Computed values

compound & symmetry & system & theory & remark & result \\
\hline
hydroxyl-covered monoclinic HfO₂(-111) with OH densities of 2.3 nm⁻² (terminal) and 2.3 nm⁻² (bridging) & - & C atom (bonded to 3 H and Al, and to Hf of the surface) of intact adsorbed AlMe2(OiPr), 0.76 nm⁻² coverage & r2SCAN on r2SCAN+rVV10 geometries & - & atoms-in-molecules (AIM) charge on C in the ground state -0.69 e; atoms-in-molecules (AIM) charge on C with the core vacancy present and its charge counted -1.36 e; increase in the adsorbate's Bader electron population with the core hole (an overestimate of the charge transfer) 0.18 \\
MoO₂Cl₂ on Cl-terminated Si₀.₅Ge₀.₅(100)-(2×1), with one Cl per dimer atom & - & intact molecule, surface coverage 0.82 nm^-2 & ωB97M-V//r2SCAN+rVV10 & not checked against measurements; one random arrangement of the alloy; at best metastable, as a reacted form is lower in r2SCAN+rVV10 & adsorption energy (negative if bound) -0.45 eV \\
Ni-terminated fluorite NiSi2(100) with a flat, clean surface & - & (1×1) surface cell & r2SCAN & not checked against measurements & interband reflection fraction for electrons 0.08 \\
CH3CH(CH3)CH(CH3)CH3 adsorbed on Ru(0001) & - & - & detailed balance with unit sticking on optB88-vdW//rev-vdW-DF2 & the same calculation in rev-vdW-DF2 missed its lab check on binding energies & desorption rate constant at 200 °C, log10(k/s⁻¹) 7.4; desorption rate constant at 300 °C, log10(k/s⁻¹) 8.9; desorption rate constant at 400 °C, log10(k/s⁻¹) 9.9 \\
H-passivated Si(001)-(2×1) & - & reaction GeH2(g) + H* → GeH3* (insertion in a surface bond) at a surface Si atom, lateral cell area of 2.36 nm² & RPBE//r2SCAN+rVV10 & not checked against measurements & activation energy with respect to the adsorbed reactant 0.04 eV; transition-state energy relative to the separated reactants -0.29 eV; reverse activation energy 1.37 eV \\
ZrO₂ in the tetragonal P42/nmc structure with Nb replacing 3.12% of the cations and N replacing 1.56% of the anions & - & stress-free, Zr₃₁NbO₆₃N SQS supercell, one configuration & r2SCAN & the same calculation in r2SCAN+rVV10 missed its lab check & mean static relative permittivity at constant strain 56.8; ε_min^S (static, smallest principal value) 18.3; middle eigenvalue of the static dielectric tensor at fixed strain 74.4; largest principal static relative permittivity ε^S 77.7 \\
zinc blende ZnO doped with 50% Mg on the cation sites & - & stress-free, Zn₂₄Mg₂₄O₄₈ SQS supercell, one configuration & HSE06 on r2SCAN+rVV10 geometries & not checked against measurements & VBM relative to wurtzite, aligned at the anions -0.02 eV; CBM offset from the wurtzite phase with alignment at the anions -0.12 eV \\
hexafluoroacetylacetone (enol) adsorbed on amorphous SiO2 with 4.1 Si-CH3 per nm² & - & coverage 0.69 per nm², intact & HSE06-D3//r2SCAN+rVV10 & not checked against measurements; one small patch, and a learned potential made the glass; at best metastable, as a reacted form is lower in r2SCAN+rVV10 & adsorption energy (negative if bound) -0.55 eV \\
Mo Σ7 (321)[-111] symmetric tilt GB (bcc) containing N & - & one solute per 0.93 nm² of boundary area & r2SCAN & only its sign was checked against measurements & Rice-Wang change in work of separation per solute atom, solute at its most stable site on either fracture surface (negative if embrittling) -0.61 eV; change in ideal work of separation per area, solute in its most stable free-surface site on either side -0.11 J/m² \\
dissociation of Si₂H₆* into SiH₃SiH₂* and H* on Si-terminated hexagonal MoSi₂(10-11) & - & - & RPBE//rev-vdW-DF2 & the saddle is mainly another motion than the bond's breaking & TS energy vs. gas-phase reactant 0.59 eV \\
zircon-type hafnium(IV) silicate & - & (Hᵢ–F_{O}) defect complex, lowest-energy configuration for each charge state & r2SCAN & not checked against measurements & defect relaxation volume for q = 0 2.3 Å³; formation energy sensitivity to equibiaxial tensile strain in the (001) plane for the defect with charge 0, ∂E_form/∂ε -2 meV/%; rate of change of the formation energy with uniaxial-stress tensile strain along [100], q = 0, lowest value over orientations -8 meV/%; highest slope of formation energy vs. tensile strain among defect orientations, uniaxial stress along [100], charge 0 6 meV/% \\
the gas-phase dissociation GeMe(OH)2 → Ge(OH)2 + CH3 & - & - & r2SCAN-D4//ωB97X-D3(BJ) & not checked against measurements & bond cleavage energy at 0 K 0.98 eV \\
formation of the GeH₂Br⁺/H⁻ ion pair in electron collisions with free GeH₃Br molecules & - & - & ωB97M-V//ωB97X-D3(BJ) & not checked against measurements & Eth (thermochemical, 0 K) 10.53 eV \\
one Pd atom on free-standing monolayer 1H-MoS2 with O in place of both S atoms of one column & - & - & r2SCAN+rVV10 & this method missed its lab check & energy at the penetration transition state, referenced to the free atom 2.68 eV; relative energy of the pass-through transition state (zero: Pd atom in its bulk) 7.12 eV; energy at the top of the pass-through path measured from the adatom state on the pristine monolayer 5.33 eV \\
Sn-doped m-ZrO₂ (P21/c), 18.8 cat% Sn & - & stress-free, Zr₂₆Sn₆O₆₄ SQS supercell, one configuration & r2SCAN & not checked against measurements & total energy relative to the ferroelectric orthorhombic phase (Pca21) -36.8 meV per formula unit \\
the aqueous equilibrium [NbOF2(OH)2(H2O)]⁻ ⇌ [NbOF2(OH)3]²⁻ + H⁺ & - & - & PBE0-D3(BJ)/SMD//B3LYP-D4 with no outer waters and a literature proton hydration energy & the same calculation in ωB97M-V/SMD missed its lab check; the method's mean absolute error on like measurements is 4.1 log units & negative base-10 logarithm of the acid dissociation constant at 25 °C 13.8 \\
amorphous Si3N4 with 4.3 NH2 and 4.3 NH per nm² & - & reaction N-H* + SiMe3(NMe2) → N-SiMe3* + HNMe2 (first ligand exchange), 1.16 nm² cell & rev-vdW-DF2//r2SCAN+rVV10 & r2SCAN+rVV10 missed its lab check on barriers; its edge-sharing tetrahedra may be unusually reactive; one patch of a glass that a learned potential made & activation energy with respect to the adsorbed reactant 1.29 eV; transition-state energy relative to the separated reactants 0.69 eV; Eb,rev referenced to the adsorbed products 1.47 eV; energetic span of the reaction path, desorption included (largest rise from any state to a later one) 1.29 eV \\
low-density amorphous InGaZnO₄ (5.24 g/cm³) & - & In atom (bonded to 5 O at 2.06 to 2.33 Å), no defects, quench #5 & HSE06 on r2SCAN geometries & such values missed their lab check, which had only other elements; a learned potential made the glass; the sign means little, as η is near 1 & C_Q(¹¹⁵In) -258 MHz \\
GaPdHf & P-62c & r2SCAN-relaxed structure & r2SCAN & - & mean Fermi velocity vF 2.74 ×10⁵ m/s \\
electron-attachment-induced fragmentation of vapor-phase CH₂(SiH₃)₂ into SiH₃CHSiH₃⁻ and neutral H & - & parent molecule: 1,3-disilapropane & B2GP-PLYP-D3(BJ)//ωB97X-D3(BJ) & not checked against measurements & Eth (thermochemical, 0 K) 2.39 eV \\
clean Ru(0001) vs. amorphous SiO₂ with 4.1 OH/nm² & - & initial uptake of triethylaluminium with no inhibitor, precursor pressure of 10 Pa & transition-state theory on rev-vdW-DF2//r2SCAN+rVV10 (no better than guessing on published processes) & this method missed its lab check on sticking probabilities; first steps on ideal surfaces, not a film's selectivity; one patch of a glass that a learned potential made; the slab has a lower form; this approach missed its lab check on selectivity; uptake on Ru(0001) may be too high & log10 of the uptake rate ratio of Ru(0001) to SiO₂ at 150 °C 0.0; log10 of the uptake rate ratio of Ru(0001) to SiO₂ at 250 °C 0.0; log10 of the uptake rate ratio of Ru(0001) to SiO₂ at 350 °C 0.1 \\
formation of the TiClBr⁺/Cl⁻ ion pair in electron collisions with free TiCl₂Br molecules & - & - & r2SCAN-D4//ωB97X-D3(BJ) & not checked against measurements & Eth (thermochemical, 0 K) 8.97 eV \\
gas-phase reaction CH2ICHO → CH2CO + HI & - & - & transition-state theory on ωB97M-V with Lindemann falloff & this method missed its lab check on main-group rates; spin-contaminated & log10 of the rate coefficient in s⁻¹ at 300 °C with N₂ as bath gas at 100 Pa -6.8 \\
monoclinic (P21/c) Hf0.5Zr0.5O2 with Lu on 6.25% of the cation sites and compensating vacancies on 1.56% of the O sites & - & stress-free, one quasi-random Hf15Zr15Lu2O63 cell & r2SCAN & not checked against measurements & ⟨ε∞⟩ 4.63 \\